{"formula": "rhombohedral Y₂ScInS₆", "sg": "R3", "xc": "r²SCAN", "vib. free energy (50 K) [meV per atom]": 36, "vib. free energy (100 K) [meV per atom]": 32, "vib. free energy (200 K) [meV per atom]": 16, "vib. free energy (298 K) [meV per atom]": -11, "vib. free energy (600 K) [meV per atom]": -136, "vib. free energy (1000 K) [meV per atom]": -361}
{"formula": "Zn3BeTe4", "sg": "P-43m", "xc": "r2SCAN+rVV10", "specific heat c at room temperature [J g⁻¹ K⁻¹]": 0.263}
{"formula": "tetragonal Al₂Sn(BO₃)₂F₂", "sg": "I4₁/amd", "xc": "r²SCAN", "wavenumber of the most intense infrared band [cm^-1]": 1308, "maximum IR mode intensity [km/mol]": 1653, "sum of IR intensities [km/mol]": 8819, "highest LO frequency of the IR-active modes [cm^-1]": 1428}
{"formula": "orthorhombic MgTeO₄", "sg": "Cmmm", "case": "300 K", "xc": "r²SCAN", "κ_ph [W/mK]": 30, "lattice thermal conductivity κ_l in the absence of isotopic disorder [W/mK]": 31, "lattice thermal conductivity of a polycrystal with 100 nm grains [W/mK]": 16, "lattice contribution to the thermal diffusivity [mm²/s]": 11, "volumetric heat capacity at constant volume [MJ/(m³ K)]": 2.66, "heat-capacity-weighted relative anharmonic linewidth (% of phonon frequency)": 1.0}